Computed values

HfSnPt2S8, sheet / DFT (PBE) / valence band maximum below the vacuum level 6.26 eV
cubic SrF2 (Fm-3m), (110) surface, 4.1 Å film / r2SCAN meta-GGA / E_vac − E_CBM 0.75 eV
orthorhombic MoFe2B4 (Immm), (001)-oriented surface, 6.3 Å thick / r2SCAN meta-GGA (remark: doubtful: it includes the strain energy of another functional's geometry) / surface energy per unit area 2.07 J/m^2
cubic ZnHg3S4 (P-43m) / DFT (PBEsol) (remark: doubtful) / formation energy per atom -0.32 eV/atom